## NbCoSi (F-43m)
EV93 results
remark: doubtful
mean electronic relative permittivity: 22.22
long-wavelength refractive index (mean over directions): 4.714

## MnNi5 (Cmmm)
HISS results
density of states within about 0.2 eV of the Fermi level: 0.305 states/eV per atom
spin polarisation near the Fermi level: -26.65 %
largest spin moment on one atom: 4.307 μB

## Ta2VPd9 (P-3m1)
r²SCAN results
net moment: 0.25 μB/atom

## Ag2HgBr2I2 (P1), biaxially strained by +0.75% in the (010) plane
GGA-PBEsol results
lowest optical phonon at the zone centre (negative if imaginary): 25.66 cm⁻¹

## ZnGa2SiP4 (I-42m)
B3LYP+SOC results
lowest optical phonon at the zone centre (negative if imaginary): 112.5 cm⁻¹

## TiIr2Al (Fm-3m)
GGA-PBEsol results
density of states within about 0.2 eV of the Fermi level: 1.219 states/eV per atom
mean Fermi velocity: 2.116 10⁵ m/s

## ordered Ba0.5Sr0.5ScTe3 (Cm)
GGA-PBEsol results
remark: without LO-TO splitting
top optical phonon: 222 cm-1

## ordered Sc0.5In0.25Al0.25N (R3m)
r²SCAN results
static permittivity: 35.9